First-principles data

| Crystal | System | Functional | Smallest Wiberg bond order of the Ce–O bonds to the ligand | Maximum Wiberg bond index between Ce and ligand O | Wiberg index W_Ce–OH | Lowest Ce–OH2 Wiberg bond index | WBI_max(Ce–OH₂) |
|---|---|---|---|---|---|---|---|
| aqueous [Ce(NO3)(OH)(H2O)6]²⁺ | distorted capped square antiprismatic, singlet, ligand bound by 2 O; ligand, in any protonation state: nitrate | ωB97M-V/SMD//B3LYP-D4 with no outer waters | 0.34 | 0.35 | 1.40 | 0.34 | 0.39 |